r²SCAN on r²SCAN+rVV10 geometries gives a C atom (in C3H7O2Si; bonded to 3 H and Si; one of 2 alike) of the adsorbed product of the step O-SiMe2(NMe2)* + HCOOH → O-SiMe2(O2CH)* + HNMe2 (earlier: SiMe2(NMe2)2 binds at O-H and loses NMe2 as HNMe2) on α-cristobalite SiO2(101) with 4.9 single silanols per nm² (coverage 0.61 per nm²) (remark: the product may have lower forms) a Bader charge of C (ground state) of -0.83 e, a Bader charge of C (with the core hole, counting its charge) of -1.44 e, an adsorbate's gain of Bader electrons with the core hole (which overstates the charge transfer) of 0.08 and a range of the initial-state C 1s shifts over the like atoms (highest less lowest) of 0.11 eV.